Simulation summary

r²SCAN ΔSCF gives a Ga atom (neighbours O at 1.90, 1.90, 1.92 and 1.98 Å; H at 1.67 Å; nearest metal Ga at 2.74 Å; 1.67 Å from the defect) at an O vacancy holding two H (charge 0; as two H on metals; the missing O was bonded to 4 Ga; nearest metals Ga at 1.8 Å, Ga at 2.1 Å, Ga at 2.2 Å, Ga at 2.3 Å and Ga at 3.2 Å) in amorphous Ga2O3 (remark: not checked against measurements; a learned potential made the glass) a core-level Ga 2p binding-energy shift (relative to its element's mean in the defect-free film) of -0.17 eV.
LAK ΔSCF on r²SCAN geometries gives a Ga atom (with a share of the trapped electrons; neighbours O at 1.86, 1.92 and 1.99 Å; nearest metal In at 2.73 Å; 1.74 Å from the defect) at an O vacancy holding one H (charge -1; as H on metal; the missing O was bonded to 2 In and 1 Ga; nearest metals Ga at 1.7 Å, In at 1.8 Å, In at 2.2 Å, Ga at 3.3 Å and Zn at 3.5 Å) in melt-quenched amorphous InGaZnO4 (quench rate 3 K/ps) (remark: not checked against measurements; a learned potential made the glass; it may ionize in a larger cell; metals trap two of the electrons, and in HSE06 such forms are almost never as stable as charge +1; without the cell's charged background, about 0.2 eV higher per unit of positive charge) a core-level Ga 2p binding-energy shift (relative to its element's mean in the defect-free film) of -0.86 eV.